Ba2PdH4 (space group Pnma) was studied in r2SCAN with spin–orbit coupling, where its undoped conductivity over relaxation time (a, 900 K) equals 0.00023 ×10¹⁸ per Ω m s, its undoped conductivity over relaxation time (b, 900 K) equals 0.00010 ×10¹⁸ per Ω m s and its undoped conductivity over relaxation time (c, 900 K) equals 0.00014 ×10¹⁸ per Ω m s.
Within HSE06 with spin–orbit coupling, CB electrons in rhombohedral PtLi8O6 (space group R-3, No. 148) is found to have a Seebeck coefficient at 600 K (doping 1e+18 per cm³) of -790 μV/K, a Seebeck coefficient at 600 K (doping 1e+19 per cm³) of -592 μV/K, a Seebeck coefficient at 600 K (doping 1e+20 per cm³) of -394 μV/K and a Seebeck coefficient at 600 K (doping 1e+21 per cm³) of -198 μV/K.
M-europium orthotantalate was studied in DFT-r2SCAN, where its highest phonon frequency equals 820 cm-1, its highest longitudinal phonon frequency at gamma equals 820 cm-1, its mean phonon frequency equals 349 cm-1, its Debye temperature of the mean phonon frequency equals 670 K, its widest phonon gap equals 0 cm-1 and its zero point energy equals 65.0 meV/atom.
Within r2SCAN with spin–orbit coupling, hole-type charge carriers in rhombohedral Ge3As2Se6 (space group R-3m, No. 166) (remark: The undoped crystal's own electrons and holes change the coefficient by 10 μV/K or more up to 10¹⁹ per cm³ at 600 K and up to 10²⁰ at 900 K, and the second set's often at heavier doping and lower temperature too. Those values hang on the gap, and on giving electrons and holes the same relaxation time. r2SCAN usually makes a gap too narrow. HSE06 gives these bands a gap of 0.54 eV) is found to have a Seebeck coefficient at 300 K (doping 1e+18 per cm³) of 471 μV/K, a Seebeck coefficient at 300 K (doping 1e+19 per cm³) of 275 μV/K, a Seebeck coefficient at 300 K (doping 1e+20 per cm³) of 89 μV/K and a Seebeck coefficient at 300 K (doping 1e+21 per cm³) of 54 μV/K.
metanatrolite (Na2Al2Si3O10) (space group C2) was studied in DFT-r2SCAN (remark: signs depend on the cell's orientation), where its Pockels coefficient (r12) equals -0.50 pm/V, its Pockels coefficient (r52) equals 0.26 pm/V, its Pockels coefficient (r61) equals -0.21 pm/V, its Pockels coefficient (r41) equals 0.12 pm/V, its Pockels coefficient (r43) equals 0.08 pm/V and its Pockels coefficient (r63) equals 0.06 pm/V.
1T-zirconium diselenide (T = 300 K) was studied in r2SCAN+rVV10, where its median free path (heat carriers) equals 53 nm, its median speed (heat carriers) equals 2.7 km/s and its median lifetime (heat carriers) equals 17 ps.
Sr2MnTiO6 (space group P4/mmm) (at 600 K) was studied in r2SCAN+U, where its lattice thermal conductivity equals 4.1 W/(m K), its isotopically pure lattice thermal conductivity equals 4.1 W/(m K), its lattice thermal conductivity in 100 nm grains equals 3.8 W/(m K), its lattice thermal diffusivity equals 1.2 mm²/s, its isochoric heat capacity equals 3.39 MJ/(m³ K) and its heat capacity weighted anharmonic linewidth percent of frequency equals 7.4.
Within r2SCAN and r2SCAN+rVV10, trigonal Bi4PbTe7 (space group P-3m1, No. 164) is found to have an electronic permittivity of 24.2, an ionic permittivity of 58.2, a refractive index of 4.92, a birefringence of 0.812, a reflectance below the gap of 0.439 and an electronic polarisability of 88.4 Å³ per formula unit.
monoclinic Zn2P2S7 (space group C2, No. 5) was studied in DFT-r2SCAN, where its highest phonon frequency equals 630 cm-1, its highest longitudinal phonon frequency at gamma equals 628 cm-1, its mean phonon frequency equals 262 cm-1, its Debye temperature of the mean phonon frequency equals 502 K, its widest phonon gap equals 54 cm-1 and its zero point energy equals 48.7 meV/atom.
hexagonal RbMgCO3F (space group P-62m, No. 189) was studied in DFT-r2SCAN (remark: without LO-TO splitting), where its top optical phonon equals 1550 cm⁻¹.
Within DFT-r2SCAN, tetragonal Th2N2Te (space group I4/mmm, No. 139) is found to have a static permittivity of 32.0.
sarcopside-type nickel phosphate (space group P21/c, No. 14) (T = 300 K) was studied in r2SCAN+U, where its median free path (heat carriers) equals 49 nm, its median speed (heat carriers) equals 3.5 km/s and its median lifetime (heat carriers) equals 11 ps.